crystal & space group & system & theory & remark & electron affinity (EA) [eV] \\
\hline
ScSnSbTe$_{4}$ & R3m & nanosheet, layer number N = 1 & HSEsol & doubtful & 3.8 \\